Calculated properties

gaseous GeBr2, name: dibromogermylene | binary-encounter-Bethe (BEB) theory on G0W0 levels//ωB97X-D3(BJ) (remark: not checked against measurements) | Maxwellian-averaged ionization rate coefficient at an electron temperature of 2 eV 5e-16 m³/s | Maxwellian-averaged ionization rate coefficient at an electron temperature of 3 eV 3.9e-15 m³/s | Maxwellian-averaged ionization rate coefficient at an electron temperature of 5 eV 2.4e-14 m³/s | Maxwellian-averaged ionization rate coefficient at an electron temperature of 10 eV 1.1e-13 m³/s
gaseous IrCp(CO)(thf), name: carbonyl(cyclopentadienyl)(tetrahydrofuran)iridium | binary-encounter-Bethe (BEB) theory on Hartree-Fock orbitals with an ωB97M-V threshold (remark: not checked against measurements) | Maxwellian-averaged ionization rate coefficient at an electron temperature of 2 eV 2.1e-15 m³/s | Maxwellian-averaged ionization rate coefficient at an electron temperature of 3 eV 1.1e-14 m³/s | Maxwellian-averaged ionization rate coefficient at an electron temperature of 5 eV 5e-14 m³/s | Maxwellian-averaged ionization rate coefficient at an electron temperature of 10 eV 2.3e-13 m³/s
gaseous CH2FCF2, name: 1,1,2-trifluoroethyl radical | binary-encounter-Bethe (BEB) theory on G0W0 levels//ωB97X-D3(BJ) (remark: not checked against measurements) | Maxwellian-averaged ionization rate coefficient at an electron temperature of 2 eV 5.3e-17 m³/s | Maxwellian-averaged ionization rate coefficient at an electron temperature of 3 eV 5.4e-16 m³/s | Maxwellian-averaged ionization rate coefficient at an electron temperature of 5 eV 4.7e-15 m³/s | Maxwellian-averaged ionization rate coefficient at an electron temperature of 10 eV 3.4e-14 m³/s
gaseous Co(PF3)2, name: bis(trifluorophosphine)cobalt | binary-encounter-Bethe (BEB) theory on G0W0 levels//ωB97X-D3(BJ) (remark: not checked against measurements) | Maxwellian-averaged ionization rate coefficient at an electron temperature of 2 eV 5.8e-16 m³/s | Maxwellian-averaged ionization rate coefficient at an electron temperature of 3 eV 3.3e-15 m³/s | Maxwellian-averaged ionization rate coefficient at an electron temperature of 5 eV 1.8e-14 m³/s | Maxwellian-averaged ionization rate coefficient at an electron temperature of 10 eV 9.1e-14 m³/s
gaseous La(OH)3, name: trihydroxolanthanum | binary-encounter-Bethe (BEB) theory on G0W0 levels//ωB97X-D3(BJ) (remark: not checked against measurements) | Maxwellian-averaged ionization rate coefficient at an electron temperature of 2 eV 3.5e-16 m³/s | Maxwellian-averaged ionization rate coefficient at an electron temperature of 3 eV 2.8e-15 m³/s | Maxwellian-averaged ionization rate coefficient at an electron temperature of 5 eV 1.7e-14 m³/s | Maxwellian-averaged ionization rate coefficient at an electron temperature of 10 eV 8.5e-14 m³/s
gaseous SiEtF3, name: ethyltrifluorosilane | binary-encounter-Bethe (BEB) theory on G0W0 levels//ωB97X-D3(BJ) (remark: not checked against measurements) | Maxwellian-averaged ionization rate coefficient at an electron temperature of 2 eV 5.8e-17 m³/s | Maxwellian-averaged ionization rate coefficient at an electron temperature of 3 eV 7.9e-16 m³/s | Maxwellian-averaged ionization rate coefficient at an electron temperature of 5 eV 7.7e-15 m³/s | Maxwellian-averaged ionization rate coefficient at an electron temperature of 10 eV 5.5e-14 m³/s
gaseous NbMe5, name: pentamethylniobium | binary-encounter-Bethe (BEB) theory on G0W0 levels//ωB97X-D3(BJ) (remark: not checked against measurements) | Maxwellian-averaged ionization rate coefficient at an electron temperature of 2 eV 7.8e-16 m³/s | Maxwellian-averaged ionization rate coefficient at an electron temperature of 3 eV 5.9e-15 m³/s | Maxwellian-averaged ionization rate coefficient at an electron temperature of 5 eV 3.6e-14 m³/s | Maxwellian-averaged ionization rate coefficient at an electron temperature of 10 eV 1.8e-13 m³/s
gaseous BO2, name: boron dioxide | binary-encounter-Bethe (BEB) theory on Hartree-Fock orbitals with an ωB97M-V threshold (remark: not checked against measurements) | Maxwellian-averaged ionization rate coefficient at an electron temperature of 2 eV 1.7e-17 m³/s | Maxwellian-averaged ionization rate coefficient at an electron temperature of 3 eV 2.3e-16 m³/s
gaseous Ru(dmbd)(CO), name: carbonyl(2,3-dimethylbutadiene)ruthenium | binary-encounter-Bethe (BEB) theory on G0W0 levels//ωB97X-D3(BJ) (remark: not checked against measurements) | Maxwellian-averaged ionization rate coefficient at an electron temperature of 2 eV 1.6e-15 m³/s | Maxwellian-averaged ionization rate coefficient at an electron temperature of 3 eV 9.2e-15 m³/s | Maxwellian-averaged ionization rate coefficient at an electron temperature of 5 eV 4.7e-14 m³/s | Maxwellian-averaged ionization rate coefficient at an electron temperature of 10 eV 2.1e-13 m³/s
gaseous InH(OMe)2, name: hydridodimethoxoindium | binary-encounter-Bethe (BEB) theory on G0W0 levels//ωB97X-D3(BJ) (remark: not checked against measurements) | Maxwellian-averaged ionization rate coefficient at an electron temperature of 2 eV 3.3e-16 m³/s | Maxwellian-averaged ionization rate coefficient at an electron temperature of 3 eV 2.7e-15 m³/s | Maxwellian-averaged ionization rate coefficient at an electron temperature of 5 eV 1.8e-14 m³/s | Maxwellian-averaged ionization rate coefficient at an electron temperature of 10 eV 9.5e-14 m³/s
gaseous SiH2(OtBu), name: (tert-butoxo)dihydridosilicon | binary-encounter-Bethe (BEB) theory on G0W0 levels//ωB97X-D3(BJ) (remark: not checked against measurements) | Maxwellian-averaged ionization rate coefficient at an electron temperature of 2 eV 4.7e-16 m³/s | Maxwellian-averaged ionization rate coefficient at an electron temperature of 3 eV 3.5e-15 m³/s | Maxwellian-averaged ionization rate coefficient at an electron temperature of 5 eV 2.2e-14 m³/s | Maxwellian-averaged ionization rate coefficient at an electron temperature of 10 eV 1.2e-13 m³/s
gaseous Ti(SH)4, name: tetrakis(sulfanyl)titanium | binary-encounter-Bethe (BEB) theory on G0W0 levels//ωB97X-D3(BJ) (remark: not checked against measurements) | Maxwellian-averaged ionization rate coefficient at an electron temperature of 2 eV 7.4e-16 m³/s | Maxwellian-averaged ionization rate coefficient at an electron temperature of 3 eV 5.9e-15 m³/s | Maxwellian-averaged ionization rate coefficient at an electron temperature of 5 eV 3.6e-14 m³/s | Maxwellian-averaged ionization rate coefficient at an electron temperature of 10 eV 1.7e-13 m³/s
gaseous Si(NH3), name: amminesilicon | binary-encounter-Bethe (BEB) theory on G0W0 levels//ωB97X-D3(BJ) (remark: not checked against measurements) | Maxwellian-averaged ionization rate coefficient at an electron temperature of 2 eV 2.2e-15 m³/s | Maxwellian-averaged ionization rate coefficient at an electron temperature of 3 eV 9.1e-15 m³/s | Maxwellian-averaged ionization rate coefficient at an electron temperature of 5 eV 3.2e-14 m³/s | Maxwellian-averaged ionization rate coefficient at an electron temperature of 10 eV 9.9e-14 m³/s
gaseous MgH(NEtMe), name: (ethylmethylamido)hydridomagnesium | binary-encounter-Bethe (BEB) theory on G0W0 levels//ωB97X-D3(BJ) (remark: not checked against measurements) | Maxwellian-averaged ionization rate coefficient at an electron temperature of 2 eV 7.6e-16 m³/s | Maxwellian-averaged ionization rate coefficient at an electron temperature of 3 eV 4.7e-15 m³/s | Maxwellian-averaged ionization rate coefficient at an electron temperature of 5 eV 2.6e-14 m³/s | Maxwellian-averaged ionization rate coefficient at an electron temperature of 10 eV 1.2e-13 m³/s
gaseous Ru(CO)4(N2), name: tetracarbonyl(dinitrogen)ruthenium | binary-encounter-Bethe (BEB) theory on G0W0 levels//ωB97X-D3(BJ) (remark: not checked against measurements) | Maxwellian-averaged ionization rate coefficient at an electron temperature of 2 eV 6.9e-16 m³/s | Maxwellian-averaged ionization rate coefficient at an electron temperature of 3 eV 4.4e-15 m³/s | Maxwellian-averaged ionization rate coefficient at an electron temperature of 5 eV 2.5e-14 m³/s | Maxwellian-averaged ionization rate coefficient at an electron temperature of 10 eV 1.3e-13 m³/s
gaseous LaCl2, name: lanthanum dichloride | binary-encounter-Bethe (BEB) theory on G0W0 levels//ωB97X-D3(BJ) (remark: not checked against measurements) | Maxwellian-averaged ionization rate coefficient at an electron temperature of 2 eV 1.8e-15 m³/s | Maxwellian-averaged ionization rate coefficient at an electron temperature of 3 eV 8.2e-15 m³/s | Maxwellian-averaged ionization rate coefficient at an electron temperature of 5 eV 3.4e-14 m³/s | Maxwellian-averaged ionization rate coefficient at an electron temperature of 10 eV 1.3e-13 m³/s
gaseous Ru(NH2)(hfac)(CO)2, name: amidodicarbonyl(hexafluoroacetylacetonato)ruthenium | binary-encounter-Bethe (BEB) theory on G0W0 levels//ωB97X-D3(BJ) (remark: not checked against measurements) | Maxwellian-averaged ionization rate coefficient at an electron temperature of 2 eV 5.6e-16 m³/s | Maxwellian-averaged ionization rate coefficient at an electron temperature of 3 eV 4.4e-15 m³/s | Maxwellian-averaged ionization rate coefficient at an electron temperature of 5 eV 3e-14 m³/s | Maxwellian-averaged ionization rate coefficient at an electron temperature of 10 eV 1.7e-13 m³/s
gaseous AuCl(PH3), name: chloro(phosphine)gold | binary-encounter-Bethe (BEB) theory on G0W0 levels//ωB97X-D3(BJ) (remark: not checked against measurements) | Maxwellian-averaged ionization rate coefficient at an electron temperature of 2 eV 5.2e-16 m³/s | Maxwellian-averaged ionization rate coefficient at an electron temperature of 3 eV 4e-15 m³/s | Maxwellian-averaged ionization rate coefficient at an electron temperature of 5 eV 2.4e-14 m³/s | Maxwellian-averaged ionization rate coefficient at an electron temperature of 10 eV 1.2e-13 m³/s
gaseous TiCl4(thf), name: tetrachloro(tetrahydrofuran)titanium | binary-encounter-Bethe (BEB) theory on Hartree-Fock orbitals with an ωB97M-V threshold (remark: not checked against measurements) | Maxwellian-averaged ionization rate coefficient at an electron temperature of 2 eV 3.6e-16 m³/s | Maxwellian-averaged ionization rate coefficient at an electron temperature of 3 eV 3.7e-15 m³/s | Maxwellian-averaged ionization rate coefficient at an electron temperature of 5 eV 2.8e-14 m³/s | Maxwellian-averaged ionization rate coefficient at an electron temperature of 10 eV 1.6e-13 m³/s
gaseous ZrCl3(OiPr), name: trichloro(isopropoxo)zirconium | binary-encounter-Bethe (BEB) theory on G0W0 levels//ωB97X-D3(BJ) (remark: not checked against measurements) | Maxwellian-averaged ionization rate coefficient at an electron temperature of 2 eV 3.8e-16 m³/s | Maxwellian-averaged ionization rate coefficient at an electron temperature of 3 eV 3.9e-15 m³/s | Maxwellian-averaged ionization rate coefficient at an electron temperature of 5 eV 2.9e-14 m³/s | Maxwellian-averaged ionization rate coefficient at an electron temperature of 10 eV 1.6e-13 m³/s
gaseous RuMeCl, name: chloro(methyl)ruthenium | binary-encounter-Bethe (BEB) theory on G0W0 levels//ωB97X-D3(BJ) (remark: not checked against measurements; a ground state's spin is unsure) | Maxwellian-averaged ionization rate coefficient at an electron temperature of 2 eV 4.4e-16 m³/s | Maxwellian-averaged ionization rate coefficient at an electron temperature of 3 eV 3.4e-15 m³/s | Maxwellian-averaged ionization rate coefficient at an electron temperature of 5 eV 2.1e-14 m³/s | Maxwellian-averaged ionization rate coefficient at an electron temperature of 10 eV 9.9e-14 m³/s
gaseous Ru(CO)4(PH3), name: tetracarbonyl(phosphine)ruthenium | binary-encounter-Bethe (BEB) theory on G0W0 levels//ωB97X-D3(BJ) (remark: not checked against measurements) | Maxwellian-averaged ionization rate coefficient at an electron temperature of 2 eV 9.5e-16 m³/s | Maxwellian-averaged ionization rate coefficient at an electron temperature of 3 eV 5.8e-15 m³/s | Maxwellian-averaged ionization rate coefficient at an electron temperature of 5 eV 3.2e-14 m³/s | Maxwellian-averaged ionization rate coefficient at an electron temperature of 10 eV 1.5e-13 m³/s
gaseous Sb(OEt), name: ethoxoantimony | binary-encounter-Bethe (BEB) theory on G0W0 levels//ωB97X-D3(BJ) (remark: not checked against measurements) | Maxwellian-averaged ionization rate coefficient at an electron temperature of 2 eV 7.1e-16 m³/s | Maxwellian-averaged ionization rate coefficient at an electron temperature of 3 eV 4.3e-15 m³/s | Maxwellian-averaged ionization rate coefficient at an electron temperature of 5 eV 2.2e-14 m³/s | Maxwellian-averaged ionization rate coefficient at an electron temperature of 10 eV 9.9e-14 m³/s